PBEsol gives CdLaZnIn2 (I4mm) a lowest zone-center optical phonon frequency (negative if imaginary) of 58.74 cm⁻¹, an ab-plane electron-phonon resistivity at room temperature of 16.26 uOhm cm, a phonon contribution to the c-axis resistivity at room temperature of 59.36 uOhm cm, an electron-phonon coupling strength λ of 0.307 and an electron mean free path at room temperature of 13.31 nm. PET-MAD-S 1.6 (machine-learned potential) gives platinum gallium silicide (PtGaSi) (#216) a lowest zone-center optical phonon frequency (negative if imaginary) of 188.1 cm⁻¹. PET-OMat-S (machine-learned potential) gives magnesium zirconium nitride (Mg2ZrN2) (#164) (-3% uniaxial strain along [0001]) a lowest zone-center optical phonon frequency (negative if imaginary) of 172.1 cm⁻¹. PBEsol predicts that ordered Mg0.5Zn0.5S (#115) has a lowest zone-center optical phonon frequency (negative if imaginary) of 99.65 cm⁻¹, an orientationally averaged electronic relative permittivity ε_r,∞ of 5.049, a directionally averaged long-wavelength refractive index of 2.247 and a birefringence (n_e − n_o) of -0.034. PBEsol gives HfCrAg intermetallic (#129) (on the lattice of HfNbAg) a lowest zone-center optical phonon frequency (negative if imaginary) of -36.70 cm⁻¹. SevenNet-0 (machine-learned potential) gives Lu3LaSe4F4 (#44) a lowest zone-center optical phonon frequency (negative if imaginary) of 44.17 cm⁻¹. r²SCAN predicts that hafnium scandium nitride (Hf2ScN) (#194) (-1.2% uniaxial strain along [11-20]) has a lowest zone-center optical phonon frequency (negative if imaginary) of 39.98 cm⁻¹. r²SCAN gives hafnium zirconium titanium oxide (HfZr2TiO8) (#121) (+2% biaxial strain in the (001) plane) a lowest zone-center optical phonon frequency (negative if imaginary) of 89.82 cm⁻¹. PBEsol predicts that KLiIn2Se4 (I-4) has a lowest zone-center optical phonon frequency (negative if imaginary) of 45.94 cm⁻¹, an orientationally averaged electronic relative permittivity ε_r,∞ of 5.876 and a directionally averaged long-wavelength refractive index of 2.424. PBEsol predicts that calcium lutetium tin oxide (CaLu2SnO6) (#146) has a lowest zone-center optical phonon frequency (negative if imaginary) of 118.3 cm⁻¹, an orientationally averaged electronic relative permittivity ε_r,∞ of 4.177, a directionally averaged long-wavelength refractive index of 2.044 and a birefringence (n_e − n_o) of -0.060. PBEsol gives Ba2CuAu intermetallic (#194) a lowest zone-center optical phonon frequency (negative if imaginary) of 11.99 cm⁻¹. r²SCAN+rVV10 predicts that ordered GeS1.5Te0.5 (#156) (on the lattice of Hf2S3Te) has a lowest zone-center optical phonon frequency (negative if imaginary) of 20.16 cm⁻¹. PBEsol+D3 gives KLaS2 (potassium lanthanum sulfide) (#166) (+3% uniaxial strain along [1-100], other dimensions held) a lowest zone-center optical phonon frequency (negative if imaginary) of 89.97 cm⁻¹. MACE-MPA-0+D3(BJ) (machine-learned potential) gives LiYSe2 (I41/amd) (on the lattice of LiYS2) a lowest zone-center optical phonon frequency (negative if imaginary) of 70.28 cm⁻¹. HSE06 predicts that ordered Mg0.5Cd0.5Te (#123) has a lowest zone-center optical phonon frequency (negative if imaginary) of 30.66 cm⁻¹. PBEsol predicts that Hf2AgIn intermetallic (#123) has a lowest zone-center optical phonon frequency (negative if imaginary) of 82.13 cm⁻¹, an ab-plane electron-phonon resistivity at room temperature of 20.37 uOhm cm, a phonon contribution to the c-axis resistivity at room temperature of 34.35 uOhm cm, an electron-phonon coupling strength λ of 0.425 and an electron mean free path at room temperature of 6.246 nm.